formula  symmetry  method  heat of formation [eV per atom]
NiTeO4  P21/c  r²SCAN+U+rVV10  -1.22
InFe$_4$Mn  P$\bar{1}$, #2  r2SCAN meta-GGA  0.09